Computed values

HSE06 gives monoclinic Ba2YBiO6 [C2/m, No. 12] a computed lowest direct bandgap of 3.74 eV.
r²SCAN predicts that a (100)-oriented orthorhombic La13Bi11O24Se12 surface [Amm2, No. 38] has a surface energy per unit area of 0.95 J m-2.
r2SCAN+U predicts that TiGeVO6 [P-421m] has a volumetric mass density of 5.01 g/cm³ and a decomposition energy (negative if stable) of 18 meV atom⁻¹.
r²SCAN predicts that the (01-18) surface of BiAlSe2 [R-3m] has an electron work function of 4.87 eV.
r²SCAN predicts that a (11-1)-oriented monoclinic Ni3Si2 surface [P21/m, No. 11] (no spin) has a surface energy per unit area of 1.89 J m-2.
strained cells' levels (r2SCAN, without spin-orbit coupling) predicts that AgAuSb2Te2 [Cc] (temperature: 600, bands: hse06, carriers: holes, doping: 19) has a valence-band deformation potential of 2.6 eV.
r2SCAN+D4 predicts that rhombohedral germanium triphosphide [R-3m, No. 166] has a computed band gap E_g of 0.00 eV.
HSE06+D3 gives monoclinic NaGeTaO5 [C2/c, No. 15] a formation energy per atom of -2.39 eV atom⁻¹.
r2SCAN+U gives Hf2V2O9 [C2/m] a volumetric mass density of 5.34 g/cm³ and a decomposition energy (negative if stable) of 16 meV atom⁻¹.
r²SCAN predicts that MgNiF6 [R-3] has a volumetric mass density of 3.73 g/cm³, a decomposition energy (negative if stable) of -83 meV atom⁻¹ and a cohesive energy of 3.96 eV atom⁻¹.
r2SCAN, for the best-conducting or the mean polarisation predicts that rhombohedral YZrTe2 [R-3m, No. 166] (remark: above a zero of ε1 at 0.43 eV that is too damped to count) has a ħω_p of the lowest plasmon (most conductive polarisation or polarisation average) of 16.57 eV.
r2SCAN+rVV10 predicts that trigonal Tl2CdO2 [P-3m1, No. 164] has a formation energy per atom of -0.93 eV atom⁻¹.
r²SCAN predicts that Er3MgHg4 [Im-3m] has a 300 K resistivity of 8-nm-wide square nanowires calculated with the r²SCAN functional of 54.2 micro-ohm cm.
r2SCAN+rVV10 predicts that orthorhombic MgZnSi2P4 [P2221, No. 17] has a volumetric mass density of 2.83 g/cm³, a decomposition energy (negative if stable) of 18 meV atom⁻¹ and a cohesive energy of 3.85 eV atom⁻¹.
r²SCAN gives Ni3PtZn4 [Pmmm] an incompressibility of 175 GPa.
Meep, on r2SCAN with the gap of HSE06 predicts that rock-salt LaP [Fm-3m] has a wire-grid polarisation extinction ratio for 365 nm light of 20.6 dB and a wire-grid transmittance T at λ = 365 nm of 70 %.